MgMo2O4 (space group Fd-3m), temperature: 300, mass of: Mg, mass: 91.2 by Boltzmann equation in r2SCAN+U, with Mg's mass set to 91.2 -> mean width of the phonons, as a share of their frequency, at 300 K by the Boltzmann equation in r2SCAN+U, with one element's mass changed 0.65 %, share of the lattice thermal conductivity that is tunnelling between modes at 300 K by the Boltzmann equation in r2SCAN+U, with one element's mass changed 1.61 %, share of the heat-carrying phonons' scattering that is by four-phonon collisions at 300 K by the Boltzmann equation in r2SCAN+U, with one element's mass changed 3.2 %, free path beyond which half of the heat is carried at 300 K by the Boltzmann equation in r2SCAN+U, with one element's mass changed 99.1 nm
inverse spinel NiFe2O4 (space group Imma), temperature: 300, mass of: Ni, mass: 183.8 by Boltzmann equation in r2SCAN+U, with Ni's mass set to 183.8 -> mean width of the phonons, as a share of their frequency, at 300 K by the Boltzmann equation in r2SCAN+U, with one element's mass changed 1.36 %, share of the lattice thermal conductivity that is tunnelling between modes at 300 K by the Boltzmann equation in r2SCAN+U, with one element's mass changed 1.66 %, share of the heat-carrying phonons' scattering that is by four-phonon collisions at 300 K by the Boltzmann equation in r2SCAN+U, with one element's mass changed 3.6 %, free path beyond which half of the heat is carried at 300 K by the Boltzmann equation in r2SCAN+U, with one element's mass changed 253.2 nm